Simulation summary

At the optPBE-vdW level, manganese aluminum (Pm-3m, No. 221) (-0.8% isotropic strain within the (110) plane) shows a minimum optical phonon frequency ω_min at the Γ point (imaginary modes negative) of 323.2 cm⁻¹.
According to r2SCAN+D3(BJ), ordered WS1.5Te0.5 (P3m1, No. 156) (-2% [11-20] uniaxial strain) has a mean transverse normal strain of 0.334 %.
According to optB86b-vdW, Y2AsN (P4/mmm) has a volume of 19.7 Å^3/atom.
According to PBEsol, Cu2 Pt1 Zn3 (P4/mmm, No. 123) (fixed PtAu2Zn3 cell) has a computed band-gap energy of 0.00 eV.
At the HSE06 level, Ag3 Au1 O2 (R-3m, No. 166) shows a volume of 18.3 Å^3/atom.
At the MACE-MPA-0 (machine-learned potential) level, Ru1 Ta1 W4 (P-3m1, No. 164) shows a minimum optical phonon frequency ω_min at the Γ point (imaginary modes negative) of 105.5 cm⁻¹.
At the SevenNet-l3i5 (machine-learned potential) level, B1 Br2 Mg1 Na1 O3 Zn1 (R3, No. 146) (remark: without LO-TO splitting) shows a highest Γ-point phonon frequency of 1222 cm⁻¹.
According to optB88-vdW, ZnSn2 (Fm-3m) has a computed band-gap energy of 0.00 eV.
According to HISS, TiMoSi (P4/nmm) (remark: without LO-TO splitting) has a highest Γ-point phonon frequency of 427 cm⁻¹.
According to PBEsol, C1 Ge2 Pb2 Zr1 (I-4m2, No. 119) has a minimum optical phonon frequency ω_min at the Γ point (imaginary modes negative) of -58.60 cm⁻¹.
At the mBEEF level, Al1 As2 In2 Sb1 (I-4m2, No. 119) shows a heat of formation of -0.34 eV/atom.
According to LC-ωPBE, Y2C3N6 (C2/m) (+2.4% biaxial strain in the (001) plane) has a computed band-gap energy of 8.80 eV.
According to PET-OMat-S+D3(BJ) (machine-learned potential), Ag1 B2 Cu1 S4 (I-4, No. 82) (+2.4% isotropic strain within the (100) plane) (remark: without LO-TO splitting) has a highest Γ-point phonon frequency of 646 cm⁻¹.
At the LDA level, TiGe3O8 (C222) shows a mixing energy relative to TiO2 and GeO2 in the I41/amd structure of 14.81 meV per atom.
According to OFR2, CsRbAuI (F-43m) has a heat of formation of -0.98 eV/atom.
According to LDA, SrAg5 (F-43m) (at 1 GPa) (remark: without LO-TO splitting) has a highest Γ-point phonon frequency of 268 cm⁻¹.
According to r2SCAN, MgRh2Ga (Fm-3m) (on the lattice of MgRh2Si) has a near-Fermi-level density of states (DOS, window half-width ≈ 0.2 eV) of 0.255 states/eV per atom and a mean Fermi velocity ⟨vF⟩ of 8.716 10⁵ m/s.
At the HSE03 level, TiSi2-type titanium digermanide (-1.5% [001] uniaxial strain) shows a computed band-gap energy of 0.00 eV. Measurements on unstrained TiGe2 (Fddd) find a band gap of 0 eV (metallic, no gap).
According to HSE06, MoAs2 (C2/m) (+6.75% shear strain between [001] and [010]) has a near-Fermi-level density of states (DOS, window half-width ≈ 0.2 eV) of 0.137 states/eV per atom, an E_strain of 15.83 meV per atom and a τ_shear of 4.391 GPa.
At the HISS level, ordered Ta0.5Nb0.5W (Fm-3m, No. 225) (remark: without LO-TO splitting) shows a highest Γ-point phonon frequency of 241 cm⁻¹.
According to HSE06, Si2GeC (C2/m) has a computed band-gap energy of 0.00 eV.
At the HSE06 level, C2 Ge6 Pb1 Si7 (Imm2, No. 44) (+0.8% [001] uniaxial strain) shows a computed band-gap energy of 0.00 eV.
At the mBEEF level, CsAgCaTe2 (I-4m2) shows a heat of formation of -1.17 eV/atom.
At the PET-OMat-S (machine-learned potential) level, ZnSc2SSe3 (P1) shows a bulk modulus B0 of 24 GPa.